DFT results

PbSnTe2 (Amm2), sheet, 2 layers
functional: HSE06@PBE
remark: doubtful
electron affinity: 3.1 eV

NaFeF3 (Pnma), (100) surface, 11.3 Å film
functional: r²SCAN
electron affinity: 2.8 eV

FrNa₂AsS₄(100) slab (I4̄2m), t_film = 14.4 Å
functional: GGA-PBEsol
electron affinity: 3.7 eV

tungsten dioxydifluoride, niobium replacing tungsten in a sheet, x_Nb = 25%
functional: HSE06
electron affinity: 8.4 eV

CdAt₂ (P3̄m1), two-dimensional structure, layer count 1
functional: GGA-PBEsol
electron affinity: 3.9 eV

Li2TaO3 (C2/m), (010) surface, 13.2 Å film
functional: TASK
electron affinity: 2.1 eV

YWN₃(100) slab (Ama2), t_film = 3.7 Å
functional: LDA
electron affinity: 3.1 eV

Ga₂SnTe(110) slab (I4̄2d), t_film = 8.7 Å
functional: HISS+SOC
electron affinity: 3.8 eV

Cu₂ZrS₃(100) slab (C2/m), t_film = 9.1 Å
functional: HSE06
electron affinity: 3.7 eV

dicalcium plumbide(100) slab (Pnma), t_film = 18.4 Å
functional: LDA
electron affinity: 2.6 eV

sodium trifluorocuprate(001) slab (Pnma), t_film = 10.7 Å
functional: r2SCAN+D4
electron affinity: 5.5 eV

W2S3Te (C2/m), sheet, 2 layers
functional: r2SCAN+D3(BJ)
electron affinity: 3.4 eV

ZrNH(110) slab (F4̄3m), t_film = 3.5 Å
functional: GGA-PBEsol
electron affinity: 2.5 eV

AgCd₂AlSe₄(100) slab (I4̄2m), t_film = 12.0 Å
functional: HSE06
electron affinity: 4.7 eV

Hf₂ZrSnS₈ (Pm), two-dimensional structure, 2 layers thick
functional: r2SCAN+rVV10
electron affinity: 5.7 eV

ordered AlP₀.₄As₀.₆(100) slab (C2), t_film = 13.3 Å
functional: BEEF-vdW
electron affinity: 4.7 eV

Sc2InAl2N5 (Imm2), (010) surface, 8.8 Å film
functional: GGA-PBEsol
electron affinity: 2.7 eV

Bi₃InSb₂Te₉ (Cm), two-dimensional structure, layer count 1
functional: r2SCAN+D3(BJ)+SOC
remark: doubtful
electron affinity: 4.8 eV

Cs₂GeCl₄Br₂(101) slab (I4/mmm), t_film = 11.9 Å
functional: r²SCAN
electron affinity: 4.3 eV

ordered MoSSe₀.₅Te₀.₅ (C2/m), two-dimensional structure, layer count 1
functional: HSE06+D3
remark: doubtful
electron affinity: 3.4 eV

Al₂BP₃(100) slab (Imm2), t_film = 9.0 Å
functional: HSE06
electron affinity: 4.5 eV

CdSnBi₂(110) slab (I4̄2d), t_film = 4.7 Å
functional: r²SCAN
electron affinity: 4.1 eV

HfSi2C3 (Imm2), (100) surface, 8.0 Å film
functional: HISS
electron affinity: 3.1 eV

ScInSe₂(112̄0) slab (R3̄m), t_film = 7.7 Å
functional: r²SCAN
electron affinity: 3.5 eV

CuAl₂Se₃I(010) slab (Cm), t_film = 7.8 Å
functional: r²SCAN
electron affinity: 4.1 eV

ordered MoS₁.₅Te₀.₅ (C2/m), two-dimensional structure, 2 layers thick
functional: r2SCAN+D3(BJ)-ATM
electron affinity: 4.8 eV

CuTa2O6 (P-1), (100) surface, 10.9 Å film
functional: r²SCAN
remark: not the ground state
electron affinity: 5.0 eV

KCuSe(112̄0) slab (P6₃/mmc), t_film = 8.2 Å
functional: HSE06
electron affinity: 2.1 eV

Ag₃BrI₂(100) slab (Imm2), t_film = 11.3 Å
functional: TASK
electron affinity: 3.4 eV

HgInPSe (R3m), (11-20) surface, 6.3 Å film
functional: r²SCAN
electron affinity: 4.2 eV

Mg₃Hf₂TiN₆, film with its surfaces parallel to the (100) planes, thickness ≈ 13 Å, indices referred to the ordered cell, Zn substituted for the outermost Mg
functional: r²SCAN
electron affinity: 3.1 eV

ordered In₀.₄Ga₀.₆P(100) slab (I4̄m2), t_film = 5.9 Å
functional: r²SCAN
electron affinity: 4.8 eV